Within HSE06+BSE, InTlF6 in R-3 is found to have a binding energy of the first direct exciton of 1.107 eV and a real part of the complex refractive index at 589 nm with excitonic effects of 1.674. Al3Mo3NbTi in Pmm2 was studied in BLYP, where its density of electronic states g(E) within roughly 0.2 eV on either side of the Fermi level equals 0.704 states/eV per atom.